Simulation summary

Na2Hg2Se3 [C2/c] was studied in r²SCAN, where its formation energy equals -0.70 eV per atom.
Within r²SCAN, NaInSi2O6 pyroxene is found to have a formation energy of -2.64 eV per atom.
LaCu4Al [Cmmm] was studied in r²SCAN, where its formation energy equals -0.28 eV per atom.
NaHoHf2O6 [Imm2] was studied in HSE, where its formation energy equals -3.34 eV per atom.
NiIr3Si2 [P21/m] was studied in r²SCAN, where its formation energy equals -0.51 eV per atom.
ZnSbI [Cmcm] was studied in rev-vdW-DF2, where its formation energy equals -0.28 eV per atom.
HgCd2Te2Se [I-4m2] was studied in r²SCAN+rVV10, where its formation energy equals -0.45 eV per atom.
TiV3O4 [Pm-3m] (nonmagnetic calculation) was studied in r²SCAN, where its formation energy equals -1.87 eV per atom.
Within r²SCAN+rVV10, CdAl4P4Se [R3m] is found to have a formation energy of -0.70 eV per atom.
Ag2SiTe3 [Cc] was studied in r²SCAN+rVV10, where its formation energy equals -0.08 eV per atom.
Hg3Te2S [Cc] was studied in r²SCAN+rVV10, where its formation energy equals -0.16 eV per atom.
Within r²SCAN+rVV10, KMgSb [P4/nmm] is found to have a formation energy of -0.74 eV per atom.
Sc4NiIr3 [I4/mmm] was studied in r²SCAN, where its formation energy equals -0.97 eV per atom.
LuPdGa [Pnma] was studied in r²SCAN, where its formation energy equals -0.92 eV per atom.
Within r²SCAN, Fe3B7O13I [R3c] is found to have a formation energy of -2.21 eV per atom.
Mg16Zn16TeS31 [Imm2] was studied in r²SCANh, where its formation energy equals -1.31 eV per atom.
Within r²SCAN, Ba4Ca3 [I4/mmm] is found to have a formation energy of 0.01 eV per atom.
LaTe3 [Cmcm] was studied in r²SCAN+rVV10, where its formation energy equals -1.25 eV per atom.
Within r²SCANh, Ba8CdZn15O24 [Fmm2] is found to have a formation energy of -2.03 eV per atom.
Within r²SCAN, LaPdGe2 [Cmcm] is found to have a formation energy of -0.89 eV per atom.
Hf4NiRh [F-43m] was studied in r²SCAN, where its formation energy equals -0.49 eV per atom.
CrNiB [Cmcm] (nonmagnetic calculation) was studied in r²SCAN, where its formation energy equals -0.20 eV per atom.
Within r²SCAN+rVV10, Li2RhCu [Pmmm] is found to have a formation energy of -0.07 eV per atom.
Cu2SnSe2S [Cmc2_1] was studied in r²SCAN+rVV10, where its formation energy equals -0.34 eV per atom.
Within r²SCAN+D4, Ge8Te7S [P-1] is found to have a formation energy of -0.04 eV per atom.
Within r²SCAN, Mg4Pd7Ga6 [Im-3m] is found to have a formation energy of -0.62 eV per atom.
Within r²SCAN, Sc5WRu6 [Cmmm] is found to have a formation energy of -0.56 eV per atom.
Rb3Au3In [C2/m] was studied in r²SCAN, where its formation energy equals -0.32 eV per atom.
DySiO [R-3m] was studied in r²SCAN, where its formation energy equals -2.40 eV per atom.
Within r²SCAN, TbO(NO3) [Aem2] is found to have a formation energy of -1.82 eV per atom.
CaVSiO5 [P2_1/c] was studied in HSE, where its formation energy equals -2.96 eV per atom.
NaCd11(CN2)12 [C2/m] was studied in B3LYP, where its formation energy equals 0.09 eV per atom.